{"compound": "Pt2PdNiSi4", "space_group": "Pm, #6", "method": "DFT-PBE", "shortest Ni nearest-neighbour distance [Å]": 2.363, "d_max from Ni to its first coordination shell [Å]": 2.875}
{"compound": "NbW3Se8", "space_group": "Pm, #6", "method": "r2SCAN+D3(BJ)", "volumetric mass density [g/cm3]": 8.383, "mean nearest-neighbour distance [Å]": 2.551, "a-axis length [Å]": 5.999, "b-axis length [Å]": 3.322, "c-axis length [Å]": 12.73, "β (conventional cell) [deg]": 94.92}
{"compound": "BiSbSe3", "space_group": "Cm, #8", "method": "PET-MAD-S 1.6+D3(BJ) (machine-learned potential)", "VRH shear modulus G [GPa]": 20.27, "VRH Young's modulus [GPa]": 51.17, "Poisson's ratio (Voigt–Reuss–Hill average)": 0.262}
{"compound": "Li2AuSn", "space_group": "F-43m, #216", "method": "PW91", "theoretical band gap [eV]": 0.00}
{"compound": "nickelous carbonate", "space_group": "R-3c, #167", "system": "ferromagnetic", "method": "DFT-PBE", "theoretical band gap [eV]": 1.04}
{"compound": "Mo3ZrS8", "space_group": "P-6m2, #187", "method": "r2SCAN+D3(BJ)", "V/N [Å3/atom]": 18.9}
{"compound": "LiZnH2", "space_group": "P4/mmm, #123", "method": "DFT-r2SCAN", "heat of formation [eV/atom]": -0.03}
{"compound": "HfSnGe2O8", "space_group": "Cmm2", "method": "HSE06@PBE", "theoretical band gap [eV]": 3.60}